## CuInSiS₄ (space group #82), (001)-plane biaxial strain: -1%
r2SCAN results
lattice strain perpendicular to the (001) planes: 1.208 %

## SrMgPdSi₂ (space group #119)
PBEsol results
E_form: -0.59 eV/atom

## Nb8Hf (space group I4/mmm)
SCAN+rVV10 results
theoretical energy gap: 0.00 eV

## PtS6F2 (space group C2/m), on the lattice of NiS6F2
DD-r²SCANH+SOC results
theoretical energy gap: 2.78 eV